PBEsol gives polar orthorhombic (Pca21) ZrO2 with La on 6.25% of the cation sites, Ga on 6.25% of the cation sites and compensating vacancies on 3.12% of the O sites (stress-free, one quasi-random Zr28La2Ga2O62 cell, single domain, axis 1 the long one and 3 along the polarization as counted from fluorite) (remark: not checked against measurements; the polar phase is strongly distorted) a piezoelectric constant e33 of -0.98 C/m², a piezoelectric constant e31 of 1.70 C/m², a piezoelectric constant e32 of -2.91 C/m², a piezoelectric constant e15 of 0.00 C/m² and a piezoelectric constant e24 of 0.90 C/m². HSE06 predicts that germanium-site titanium (Ti_Ge) in rutile GeO2 (P42/mnm) (N↑ − N↓ equivalent to 0 μB at q = 0 and 1 μB at q = -1) (remark: such values missed their lab check) has a full width at half maximum of the emission band at 0 K for hole capture at charge -1 of 0.61 eV.